Simulation summary

crystal; symmetry; method; remark; result
Ca2Pt3O8; R-3m; r2SCAN + SOC; The undoped crystal's own electrons and holes change the coefficient by 10 μV/K or more up to 10¹⁸ per cm³ at 900 K, and the second set's often at heavier doping and lower temperature too. Those values hang on the gap, and on giving electrons and holes the same relaxation time. r2SCAN usually makes a gap too narrow. HSE06 gives these bands a gap of 2.98 eV; intrinsic Seebeck coefficient at 900 K with DOS scattering -279 μV K⁻¹
rocksaline MoMgN2; -; r2SCAN + SOC; The undoped crystal's own electrons and holes change the coefficient by 10 μV/K or more up to 10¹⁸ per cm³ at 900 K, and the second set's often at heavier doping and lower temperature too. Those values hang on the gap, and on giving electrons and holes the same relaxation time. r2SCAN usually makes a gap too narrow. HSE06 gives these bands a gap of 1.24 eV; "intrinsic Seebeck coefficient at 600 K with DOS scattering 637 μV K⁻¹; intrinsic Seebeck coefficient at 900 K with DOS scattering 434 μV K⁻¹"
Ca3RhC3N3; P63/m; HSE06 + SOC; -; intrinsic Seebeck coefficient at 900 K with DOS scattering -719 μV K⁻¹
NaSnP; P63mc; r2SCAN + SOC; The undoped crystal's own electrons and holes change the coefficient by 10 μV/K or more up to 10¹⁹ per cm³ at 900 K, and the second set's often at heavier doping and lower temperature too. Those values hang on the gap, and on giving electrons and holes the same relaxation time. r2SCAN usually makes a gap too narrow. HSE06 gives these bands a gap of 1.04 eV; "intrinsic Seebeck coefficient at 600 K with DOS scattering -403 μV K⁻¹; intrinsic Seebeck coefficient at 900 K with DOS scattering -215 μV K⁻¹"
SnBa2Te2S2; P21/m; r2SCAN + SOC; The undoped crystal's own electrons and holes change the coefficient by 10 μV/K or more up to 10¹⁸ per cm³ at 900 K, and the second set's often at heavier doping and lower temperature too. Those values hang on the gap, and on giving electrons and holes the same relaxation time. r2SCAN usually makes a gap too narrow. HSE06 gives these bands a gap of 1.30 eV; "intrinsic Seebeck coefficient at 600 K with DOS scattering -322 μV K⁻¹; intrinsic Seebeck coefficient at 900 K with DOS scattering -271 μV K⁻¹"
Cd2TeSe; P-4m2; r2SCAN + SOC; The undoped crystal's own electrons and holes change the coefficient by 10 μV/K or more up to 10¹⁸ per cm³ at 900 K, and the second set's often at heavier doping and lower temperature too. Those values hang on the gap, and on giving electrons and holes the same relaxation time. r2SCAN usually makes a gap too narrow. HSE06 gives these bands a gap of 1.11 eV; "intrinsic Seebeck coefficient at 600 K with DOS scattering -639 μV K⁻¹; intrinsic Seebeck coefficient at 900 K with DOS scattering -422 μV K⁻¹"
4H-SnSe2; P63mc; r2SCAN + SOC; The undoped crystal's own electrons and holes change the coefficient by 10 μV/K or more up to 10¹⁸ per cm³ at 600 K and up to 10¹⁹ at 900 K, and the second set's often at heavier doping and lower temperature too. Those values, of which some even have their sign reversed, hang on the gap, and on giving electrons and holes the same relaxation time. r2SCAN usually makes a gap too narrow. HSE06 gives these bands a gap of 1.03 eV; "intrinsic Seebeck coefficient at 600 K with DOS scattering -605 μV K⁻¹; intrinsic Seebeck coefficient at 900 K with DOS scattering -416 μV K⁻¹"
SnCdAsP; I212121; HSE06 + SOC; -; "intrinsic Seebeck coefficient at 600 K with DOS scattering -617 μV K⁻¹; intrinsic Seebeck coefficient at 900 K with DOS scattering -398 μV K⁻¹"
ZnCdGe2P4; I-4; r2SCAN + SOC; -; intrinsic Seebeck coefficient at 900 K with DOS scattering -553 μV K⁻¹
SrCaZnP2; Cmc21; r2SCAN + SOC; The undoped crystal's own electrons and holes change the coefficient by 10 μV/K or more up to 10¹⁸ per cm³ at 600 K and up to 10¹⁹ at 900 K, and the second set's often at heavier doping and lower temperature too. Those values hang on the gap, and on giving electrons and holes the same relaxation time. r2SCAN usually makes a gap too narrow. HSE06 gives these bands a gap of 0.99 eV; "intrinsic Seebeck coefficient at 300 K with DOS scattering 602 μV K⁻¹; intrinsic Seebeck coefficient at 600 K with DOS scattering 194 μV K⁻¹; intrinsic Seebeck coefficient at 900 K with DOS scattering 50 μV K⁻¹"
Ba2Ni3O8; C2/m; r2SCAN+U + SOC; The undoped crystal's own electrons and holes change the coefficient by 10 μV/K or more up to 10¹⁸ per cm³ at 600 K and up to 10¹⁹ at 900 K, and the second set's often at heavier doping and lower temperature too. Those values hang on the gap, and on giving electrons and holes the same relaxation time. HSE06 gives these bands a gap of 2.23 eV; "intrinsic Seebeck coefficient at 600 K with DOS scattering 186 μV K⁻¹; intrinsic Seebeck coefficient at 900 K with DOS scattering 86 μV K⁻¹"
herzenbergite (SnS); -; r2SCAN + SOC; The undoped crystal's own electrons and holes change the coefficient by 10 μV/K or more up to 10¹⁸ per cm³ at 900 K, and the second set's often at heavier doping and lower temperature too. Those values hang on the gap, and on giving electrons and holes the same relaxation time. r2SCAN usually makes a gap too narrow. HSE06 gives these bands a gap of 1.17 eV; "intrinsic Seebeck coefficient at 600 K with DOS scattering -698 μV K⁻¹; intrinsic Seebeck coefficient at 900 K with DOS scattering -450 μV K⁻¹"
VCu3Te3S; R3m; r2SCAN + SOC; The undoped crystal's own electrons and holes change the coefficient by 10 μV/K or more up to 10¹⁸ per cm³ at 600 K and up to 10¹⁹ at 900 K, and the second set's often at heavier doping and lower temperature too. Those values hang on the gap, and on giving electrons and holes the same relaxation time. r2SCAN usually makes a gap too narrow. HSE06 gives these bands a gap of 0.99 eV; "intrinsic Seebeck coefficient at 300 K with DOS scattering 921 μV K⁻¹; intrinsic Seebeck coefficient at 600 K with DOS scattering 444 μV K⁻¹; intrinsic Seebeck coefficient at 900 K with DOS scattering 284 μV K⁻¹"
Cu2P7; C2/m; r2SCAN + SOC; The undoped crystal's own electrons and holes change the coefficient by 10 μV/K or more up to 10¹⁸ per cm³ at 900 K, and the second set's often at heavier doping and lower temperature too. Those values hang on the gap, and on giving electrons and holes the same relaxation time. r2SCAN usually makes a gap too narrow. HSE06 gives these bands a gap of 1.29 eV; "intrinsic Seebeck coefficient at 600 K with DOS scattering 466 μV K⁻¹; intrinsic Seebeck coefficient at 900 K with DOS scattering 291 μV K⁻¹"
Sn2Ca6NF; Fm-3m; HSE06 + SOC; -; "intrinsic Seebeck coefficient at 300 K with DOS scattering 54 μV K⁻¹; intrinsic Seebeck coefficient at 600 K with DOS scattering 15 μV K⁻¹; intrinsic Seebeck coefficient at 900 K with DOS scattering -5 μV K⁻¹"
ZrS2; R-3m; r2SCAN + SOC; The undoped crystal's own electrons and holes change the coefficient by 10 μV/K or more up to 10¹⁸ per cm³ at 900 K, and the second set's often at heavier doping and lower temperature too. Those values hang on the gap, and on giving electrons and holes the same relaxation time. r2SCAN usually makes a gap too narrow. HSE06 gives these bands a gap of 1.58 eV; "intrinsic Seebeck coefficient at 600 K with DOS scattering -469 μV K⁻¹; intrinsic Seebeck coefficient at 900 K with DOS scattering -279 μV K⁻¹"